Simulation summary

DFT (PBEsol) gives CuInW2O8 in P2 (-2% uniaxial strain along [001]) (remark: doubtful) a mean lateral strain ε_lat of 0.827 %.

PBEsol+D3 predicts that ordered AlAs0.75Sb0.25 in Cm, No. 8 has a CBM effective mass of 0.10 m_0.

PBE+D3(BJ) predicts that Sn2ZrS3Se3 in P3m1, No. 156 has an orientationally averaged effective hole mass (harmonic average) of 0.826 m_0.

revTPSS predicts that NbReS2Se2 in P-6m2 (remark: doubtful: it includes the strain energy of another functional's geometry) has a ΔH_f of -0.63 eV/atom.

r2SCAN meta-GGA predicts that MgCuNiF6 in P-31c has a max. atomic spin moment m_s of 1.780 μB.

vdW-DF-C09 gives ordered GaP0.4As0.6 in I-4m2, No. 119 (+0.5% uniaxial strain along [100]) a CBM effective mass of 0.04 m_0.

DFT (PBEsol) gives Ti3Hf2C2N3 in Cm, No. 8 (-1.5% biaxial strain in the (010) plane) a unit cell dimension a of 10.07 Å, a unit-cell parameter b of 3.116 Å, a lattice constant c of 7.470 Å, a calculated density of 9.178 g/cm3, an average nearest-neighbor distance of 2.141 Å and a shortest center-to-vertex distance in the N coordination polyhedron of 2.137 Å.

PBE+D3(BJ) gives SnMoS4 in Cm, No. 8 a unit cell dimension a of 11.44 Å, a unit-cell parameter b of 3.354 Å, a lattice constant c of 6.242 Å, a calculated density of 4.836 g/cm3, an average nearest-neighbor distance of 2.440 Å and a conventional-cell β of 100.4 degrees.

DFT (PBEsol) predicts that MnVO3 in R3c has a ΔH_f of -2.05 eV/atom.

DFT (PBEsol) gives a sheet of CrTaSe4 (+0.8% uniaxial strain along a shortest lattice vector) a unit cell dimension a of 3.473 Å, a unit-cell parameter b of 5.856 Å, an average nearest-neighbor distance of 2.497 Å, a thickness t measured between outermost atomic centres of 3.204 Å, a shortest center-to-vertex distance in the Ta coordination polyhedron of 2.550 Å and a largest Ta–ligand distance in the first coordination shell of 2.577 Å.

MACE-MPA-0 (machine-learned potential) predicts that MgCdZn2O4 in Pm has a lowest zone-centre optic mode frequency (negative when imaginary) of 46.97 1/cm.

DFT (PBEsol) predicts that Cs2ZnSeSO6 in R-3m, No. 166 (R-3m order with 100% unlike pairs) (remark: doubtful) has an orientationally averaged effective hole mass (harmonic average) of 7.369 m_0.